compound; space group; system; theory; remark; formation energy per atom [eV per atom]
MnPd2Ge; Cmcm; -; r2SCAN; doubtful: it includes the strain energy of another functional's geometry; -0.46
TiVN₂; P3̄m1, No. 164; periodic 3/3 multilayer; PET-OMat-S (machine-learned potential); -; -1.40